DFT results

Crystal, Case, Method, Remark, Solute segregation energy from its most stable site in bulk Cu to the most favourable segregation site (negative for exothermic segregation) [eV]
nitrogen impurity at a Σ13 (510)/[001] symmetric tilt grain boundary in face-centered cubic copper, 1.02 solute atoms/nm², r2SCAN, this method missed its lab check, -1.08